ZrNbN2 in P3m1, +1.5% shear strain between [1-100] and [0001] by GGA-PBE -> calculated band gap 0.00 eV
Ni3HgCs4F12 in R-3m, #166 by GGA-PBE -> calculated band gap 0.94 eV
AlGaInP3 in Imm2, #44 by HSE06@PBE -> calculated band gap 2.15 eV
MgGeNP in P3m1, +2% uniaxial strain along [11-20], other dimensions held by GGA-PBEsol -> calculated band gap 1.09 eV
InAlO3 in R32, -2% biaxial strain in the (10-10) plane by LDA -> calculated band gap 2.51 eV
ordered Ge1.5Si1.5N4 in P-6, #174 by HSE06@PBE -> calculated band gap 4.50 eV
ordered Hf0.25Zr0.5Ti0.25Si in Pmm2, #25, at 4 GPa by GGA-PBE -> calculated band gap 0.00 eV
lithium metaplumbate (Li2PbO3) in C2/c, #15 by mBJ -> calculated band gap 2.02 eV